Simulation summary

| Formula | Case | Method | Remark | Result |
|---|---|---|---|---|
| bare Pt(111) slab | MoCl5 adsorbed on a full inhibitor layer of butanethiol (bound by BuSH → C4H9S* + ½ H2; 5.4 per nm²), 1.67 nm² surface unit cell | r²SCAN+rVV10 | the adsorbed precursor is ionized, so this holds only at about one per cell | minimum interatomic distance between Cl of the adsorbed molecule and H of the inhibitor layer 2.74 Å; precursor Mo height above the top non-hydrogen atom of the undisturbed layer 1.8 Å; Bader charge of the adsorbate -0.63 e |
| W(110), with half a layer of O in threefold hollows (2×1) | MoCl5 adsorbed on a full inhibitor layer of butanethiol (bound by BuSH → C4H9S* + ½ H2; 5.3 per nm²), less one molecule per cell,, 1.70 nm² cell | r²SCAN+rVV10 | the adsorbed precursor is ionized, so this holds only at about one per cell; the reference layer relaxed to a lower form | minimum interatomic distance between Cl of the adsorbed molecule and H of the inhibitor layer 2.62 Å; precursor Mo height above the top non-hydrogen atom of the undisturbed layer -0.2 Å; Bader charge of the adsorbate -0.82 e |
| bare Cu(111) | Si2Cl6 adsorbed on a full inhibitor layer of aniline (bound by aniline → C6H6N* + ½ H2; 5.4 per nm²), less one molecule per cell,, 1.48 nm² cell | r²SCAN+rVV10 | - | minimum interatomic distance between Cl of the adsorbed molecule and H of the inhibitor layer 2.97 Å; precursor Si height above the top non-hydrogen atom of the undisturbed layer 2.7 Å; Bader charge of the adsorbate -0.01 e |
| amorphous Al$_{2}$O$_{3}$ with 7.2×10¹⁴ OH/cm² | MoCl5 adsorbed on a full inhibitor layer of benzoic acid (bound by PhCOOH + OH* → C7H5O2* + H2O; 4.5 per nm²), 1.11 nm² surface unit cell | r²SCAN+rVV10 | one patch of a glass that a learned potential made; the slab has a lower form | minimum interatomic distance between Cl of the adsorbed molecule and H of the inhibitor layer 2.80 Å; precursor Mo height above the top non-hydrogen atom of the undisturbed layer 2.5 Å; Bader charge of the adsorbate -0.19 e |